Simulation summary

TiFe2Ga (Fm-3m) / MS1 (remark: doubtful) / magnetic moment per atom: 0.70 μB/atom
NpNi2Ge2 (P4/mmm), +1.5% uniaxial strain along [001] / PBEsol+SOC / magnetic moment per atom: 0.01 μB/atom
Y3Fe2Au (P4/mmm) / DFT (PBEsol) (remark: doubtful: the cell's symmetry or starting geometry may have kept it from a lower structure) / magnetic moment per atom: 0.59 μB/atom
Fe<sub>2</sub>Ni (Immm, No. 71), (010) plane strained biaxially by +2%, remaining dimensions unchanged / DFT (PBEsol) / magnetic moment per atom: 1.97 μB/atom
Ti<sub>3</sub>Ru<sub>4</sub>Ni<sub>2</sub>Al<sub>3</sub> (P-3m1, No. 164), P-3m1 site ordering, fraction of unlike pairs = 33% / OFR2 / magnetic moment per atom: 0.08 μB/atom
TiFe4Ir (F-43m), spins parallel / r2SCAN+SOC / magnetic moment per atom: 1.60 μB/atom
Mn3Sn (P63/mmc), +2.4% shear strain between [0001] and [1-100] / hybrid DFT (HSE06) / magnetic moment per atom: 2.64 μB/atom
Sc<sub>2</sub>Ru<sub>3</sub>Co (R-3m, No. 166), +2% uniaxial deformation along [0001], cell otherwise fixed / WC / magnetic moment per atom: 0.08 μB/atom